DFT results

According to DFT-HSE06, an Y atom occupying an Al lattice site next to a C atom occupying a N lattice site in AlN (aluminum nitride) (charge 0, spin 1/2, about C3v symmetry, nucleus: N with 4 Al at 1.92 to 1.95 Å and 1 Y at 2.98 Å, 5.2 Å from the atom with the most spin) has an isotropic ¹⁴N hyperfine coupling a of 0.79 MHz, an axial ¹⁴N hyperfine coupling b (A∥ = a + 2b) of 0.35 MHz, a quadrupole coupling eQVzz/h of ¹⁴N of 0.39 MHz, a field-gradient asymmetry η of 0.00, a net spin on the atom (in its Voronoi cell) of 0.006 electrons and a net p spin on the atom (in its PAW sphere) of 0.004 electrons.